DFT results

isolated neutral Y–Pb diatomic system, lowest electronic state found, spin-unrestricted
functional: scalar-relativistic r2SCAN
net number of unpaired spins at a separation of 0.9 Å: 1
net number of unpaired spins at a separation of 1 Å: 1
net number of unpaired spins at a separation of 1.1 Å: 1
net number of unpaired spins at a separation of 1.2 Å: 1
net number of unpaired spins at a separation of 1.3 Å: 1
net number of unpaired spins at a separation of 1.4 Å: 1

non-crystalline Zn2SiO4, reaction Si-O + HF → Si-F + H-O of one molecule with one Si-O bond, at one 1.64 Å bond picked for a low transition state, with the attacked Si bonded to 4 O, and the leaving O to 1 Si and 2 Zn at angles of 108° and 125° to the bond
functional: r2SCAN+rVV10
remark: not checked against measurements; a learned potential made the glass; other bonds change too; the search is unsure in glasses with a metal; the molecule is no longer intact at the start; includes a lasting rearrangement of the glass
energy of the pre-reaction complex relative to the gas-phase molecule and the bare glass: -1.00 eV

gaseous Ti(NH2)⁻, anion of: amidotitanium
functional: ωB97M-V//ωB97X-D3(BJ)
ground-state 2S + 1 value: 3

adsorbate-free In0.5Ga0.5As(110), etch step *AsH2 + *AsH → *As + AsH3(g) (AsH3 forming from AsH2 and a neighbouring AsH; once the site has reacted with 3 HF), 1.46 nm² cell
functional: r2SCAN+rVV10
remark: not checked against measurements; a better way to the gas may need less; the alloy is an ordered stand-in
E_des of the gaseous product: 0.84 eV

gas-phase dissociative electron attachment e⁻ + AlF3(NHMe2) → AlF2(NHMe2)⁻ (as loosely held pieces) + F
functional: B2GP-PLYP-D3(BJ)//ωB97X-D3(BJ)
remark: not checked against measurements
reaction threshold energy from thermochemistry at 0 K: 6.29 eV

C54 TiSi2 (131) twin boundary with interstitial boron, 1.37 solute atoms per nm², with a the shortest axis and c the longest
functional: PBEsol
remark: not checked against measurements
E_seg (best site, relative to the matching site in bulk TiSi2, negative if bound): -0.28 eV

interstitial O atom in the vicinity of the a-Al2O3/a-InGaZnO4 interface, 3.9 Å into the amorphous InGaZnO4 from interface 1, bonded to 1 Ga + 2 O at charge +2, bonded to 1 Ga + 2 In at charge -2
functional: TASK
remark: one site in one model; the glass itself may hold the carrier; its depth differs with its charge; the same calculation in HSE06 missed its lab check
+1/0 CTL referenced to the VBM of amorphous InGaZnO4: 0.03 eV

Al(CH3)2Cp adsorbed on Al-terminated γ-TiAl(110)
functional: rev-vdW-DF2
remark: some starts fell apart, so it may be short-lived
shortest adsorbate-surface Al-Al bond length: 2.60 Å
minimum bond length from adsorbed-species aluminum to surface titanium: 2.83 Å
minimum bond length from adsorbed-species carbon to surface aluminum: 2.28 Å
longest aluminum-carbon bond length in the adsorbate: 2.17 Å
longest C–C bond in the adsorbed species: 1.45 Å